{"compound": "GaAlP2", "space_group": "P-4m2", "system": "at 4.5 GPa", "method": "DFT (r2SCAN)", "remark": "without LO-TO splitting", "highest optical phonon frequency at Γ [cm^-1]": 466}
{"compound": "ordered HgS0.6Se0.4", "space_group": "R3m, rhombohedral", "method": "PET-MAD-S 1.6 (machine-learned potential)", "remark": "without LO-TO splitting", "highest optical phonon frequency at Γ [cm^-1]": 263}
{"compound": "CaZnO2", "space_group": "P3m1", "method": "DFT (PBEsol)", "remark": "without LO-TO splitting", "highest optical phonon frequency at Γ [cm^-1]": 519}
{"compound": "RbBe2BO3F2", "space_group": "R32, rhombohedral", "method": "DFT (PBE)", "remark": "without LO-TO splitting", "highest optical phonon frequency at Γ [cm^-1]": 1265}